DFT results

crystal  system  theory  remark  minimum energy thermochemically required for the reaction at 0 K [eV]
gas-phase dissociative ionization e⁻ + AlH(vinyl) → Al(vinyl)⁺ + H + 2 e⁻  -  CCSD(T)//ωB97X-D3(BJ)  not checked against measurements  9.84
gas-phase dissociative ionization e⁻ + RuCp(CO) → Ru(CO)⁺ + Cp + 2 e⁻  -  B2GP-PLYP-D3(BJ)//ωB97X-D3(BJ)  not checked against measurements  11.43
the gas-phase dissociative ionization e⁻ + c-C5F10 → C5F9⁺ (SMILES F[C]1C(F)(F)C(F)(F)C(F)(F)C1(F)F) + F + 2 e⁻  parent molecule: decafluorocyclopentane  ωB97M-V//ωB97X-D3(BJ)  -  14.80
the gas-phase ion-pair formation e⁻ + C2F5I → CF2I⁺ + CF3⁻ + e⁻  parent molecule: pentafluoroiodoethane  CCSD(T)//ωB97X-D3(BJ)  not checked against measurements  10.21
reaction SiCl2Br2(g) + e⁻ → SiCl2Br⁻(g) + Br(g)  -  CCSD(T)//ωB97X-D3(BJ)  not checked against measurements  0.86
dissociative electron attachment to gas-phase IrHCl yielding H⁻ and IrCl  -  CCSD(T)//ωB97X-D3(BJ)  not checked against measurements  2.20
dissociative electron attachment to gas-phase TeHF yielding F⁻ and TeH  -  r2SCAN-D4//ωB97X-D3(BJ)  not checked against measurements  0.07
reaction ReO3F(g) + e⁻ → ReO2F⁺(g) + O(g) + 2e⁻  -  PBE0-D3(BJ)//ωB97X-D3(BJ)  not checked against measurements  16.02
dissociative electron ionisation of an isolated SnF3I molecule giving neutral SnF3, I⁺ and 2 outgoing electrons  -  CCSD(T)//ωB97X-D3(BJ)  not checked against measurements  12.78
gas-phase dissociative ionization e⁻ + HMe-amd → CH3NHCNCH3 + CH3⁺ + 2 e⁻  parent molecule: N,N'-dimethylacetamidine  CCSD(T)//ωB97X-D3(BJ)  -  13.61
gas-phase dissociative ionization e⁻ + Hf(OEt)3 → Hf(OEt)2⁺ + OEt + 2 e⁻  -  r2SCAN-D4//ωB97X-D3(BJ)  not checked against measurements; a structure keeps a stray imaginary mode  10.81
polar dissociation of an isolated TaCl3I molecule to TaCl2I⁺ and Cl⁻ by electron impact  -  r2SCAN-D4//ωB97X-D3(BJ)  not checked against measurements  8.19
gas-phase dissociative ionization e⁻ + WCp(CO)(NO) → W(CO)(NO)⁺ + Cp + 2 e⁻  -  B2GP-PLYP-D3(BJ)//ωB97X-D3(BJ)  not checked against measurements; the double hybrid and the other functionals disagree; a ground state's spin is unsure  13.44
the gas-phase ion-pair formation e⁻ + TeCl2 → TeCl⁺ + Cl⁻ + e⁻  -  ωB97M-V//ωB97X-D3(BJ)  not checked against measurements  7.81
InCl2⁺ + OCH2CF3 + 2e⁻ channel in electron ionization of gas-phase InCl2(OCH2CF3)  -  B2GP-PLYP-D3(BJ)//ωB97X-D3(BJ)  not checked against measurements  11.29
the gas-phase dissociative ionization e⁻ + ZrCl2Br2 → ZrCl2Br⁺ + Br + 2 e⁻  -  r2SCAN-D4//ωB97X-D3(BJ)  not checked against measurements  12.00
polar dissociation of an isolated InFCl2 molecule to InCl2⁺ and F⁻ by electron impact  -  PBE0-D3(BJ)//ωB97X-D3(BJ)  not checked against measurements  9.22
the gas-phase dissociative ionization e⁻ + Zr(tBu)Cl3 → Zr(tBu)Cl2⁺ + Cl + 2 e⁻  -  PBE0-D3(BJ)//ωB97X-D3(BJ)  not checked against measurements  11.55
the gas-phase dissociative ionization e⁻ + GaMe(OH) → GaMe⁺ + OH + 2 e⁻  -  PBE0-D3(BJ)//ωB97X-D3(BJ)  not checked against measurements  10.61
loss of a neutral Ga atom on electron ionization of gaseous Ga(AsH3) to leave AsH3⁺ and 2 free electrons  -  B2GP-PLYP-D3(BJ)//ωB97X-D3(BJ)  not checked against measurements  9.86
the gas-phase dissociative ionization e⁻ + SiOF2 → SiF2⁺ + O + 2 e⁻  -  ωB97M-V//ωB97X-D3(BJ)  not checked against measurements  15.88
the gas-phase dissociative electron attachment e⁻ + Si(allyl)F3 → Si(allyl)F2⁻ (rearranged) + F  -  ωB97M-V//ωB97X-D3(BJ)  not checked against measurements  5.07
reaction BrCN(g) + e⁻ → CN⁺(g) + Br(g) + 2e⁻  parent molecule: cyanogen bromide  B2GP-PLYP-D3(BJ)//ωB97X-D3(BJ)  this method's mean absolute error is over its lab check's limit  17.89
the gas-phase dissociative electron attachment e⁻ + Sc(SiMe3)Cl2 → ScCl2⁻ + SiMe3  -  PBE0-D3(BJ)//ωB97X-D3(BJ)  not checked against measurements  0.81
gas-phase dissociative electron attachment e⁻ + SiMe2Cl → SiMe2 + Cl⁻  -  r2SCAN-D4//ωB97X-D3(BJ)  not checked against measurements  0.54
the gas-phase dissociative ionization e⁻ + Te(vinyl) → Te⁺ + C2H3 + 2 e⁻  -  r2SCAN-D4//ωB97X-D3(BJ)  not checked against measurements  11.60
gas-phase ion-pair formation e⁻ + borazine → H5B3N3⁺ (SMILES [B]1NBNBN1) + H⁻ + e⁻  -  PBE0-D3(BJ)//ωB97X-D3(BJ)  not checked against measurements  10.62
gas-phase dissociative electron attachment e⁻ + Al(C5Me5)Me → Al(C5Me5) + CH3⁻  -  PBE0-D3(BJ)//ωB97X-D3(BJ)  not checked against measurements  1.25
gas-phase ion-pair formation e⁻ + Ru(EtCp)Et → Ru(EtCp)⁺ + C2H5⁻ + e⁻  -  r2SCAN-D4//ωB97X-D3(BJ)  not checked against measurements  9.06
SnF3⁺ + OH + 2e⁻ channel in electron ionization of gas-phase SnF3(OH)  -  r2SCAN-D4//ωB97X-D3(BJ)  not checked against measurements  13.67
gas-phase dissociative electron attachment e⁻ + EtCOMe → CH3CH2CO⁻ + CH3  parent molecule: 2-butanone  r2SCAN-D4//ωB97X-D3(BJ)  not checked against measurements  3.05
gas-phase ion-pair formation e⁻ + Ti(NEtMe)4 → Ti(NEtMe)3⁺ (rearranged) + NEtMe⁻ + e⁻  -  ωB97M-V//ωB97X-D3(BJ)  not checked against measurements  8.09